First-principles data

CrN$_{2}$Ti (P4/mmm, No. 123), carbon dopant on a nitrogen site (next to 2 Cr and 4 Ti), 1/16 substitution by GGA-PBE => net spin magnetic moment per cell 19.96 μB, largest atomic spin magnetic moment 2.453 μB
tetragonal lanthanum dicarbide by r²SCAN (remark: doubtful: it includes the strain energy of another functional's geometry) => enthalpy of formation -0.40 eV atom⁻¹ [lab value: formation enthalpy -17 kcal/mol (298 K)]
AsGa$_{2}$P (Pmn2$_{1}$, No. 31) by GFN1-xTB (tight binding) => incompressibility 62 GPa
BrClI$_{2}$In$_{4}$ (Cm, No. 8) by GGA-PBEsol => calculated density 5.362 g/cm^3, mean NN distance 3.062 angstrom, cell length a 15.29 angstrom, length of lattice vector b 4.540 angstrom, length of lattice vector c 9.151 angstrom, lattice parameter β (conventional cell) 126.1 deg
ZrO2 (Pca21) by LDA (remark: doubtful: it includes the strain energy of another functional's geometry) => enthalpy of formation -3.82 eV atom⁻¹ [lab value: ZrO2 (α, monoclinic, P21/c): formation enthalpy -263.04 kcal/mol, or -3.8022 eV/atom (single crystal, 298.15 K)]
BrCrLiP (P3m1, No. 156) by GGA-PBEsol => calculated largest gap near E$_{F}$ 0.446 eV, calculated energy separation between the highest filled and lowest empty states 0.446 eV
monoclinic Li$_{2}$MnO$_{3}$, neutral lithium monovacancy (site 1 of 3), supercell size: 36 atoms, reference: pure elements by r²SCAN (remark: doubtful: it includes the strain energy of another functional's geometry) => ΔE$_{f}$ 4.99 eV
GaIn$_{4}$Sb$_{5}$ (Imm2, No. 44) by PBEsol+D3(BJ) => calculated band gap 0.00 eV [lab value: Ga0.2In0.8Sb (alloy, F-43m): band gap 0.23 eV (polycrystal, 300 K, electrical and optical)]
AlB$_{2}$InP$_{4}$ (R3m, No. 160), neutral phosphorus monovacancy (next to 1 Al and 3 B), supercell size: 32 atoms by r²SCAN => mean density of states in a window of roughly ±0.4 eV centred on E$_{F}$ 0.126 states/eV per atom
CdHgI$_{8}$Mg$_{2}$ (Pm, No. 6) by PBE0 => calculated band gap 3.56 eV
Sr3CaMg8 (P3m1) by PET-MAD-S 1.6 (machine-learned potential) => enthalpy of formation -0.13 eV atom⁻¹
C$_{3}$Nb$_{2}$Ta (P$\bar{3}$m1, No. 164), titanium dopant on a niobium site, 1/8 substitution by GGA-PBE => ΔE$_{sub}$ -0.72 eV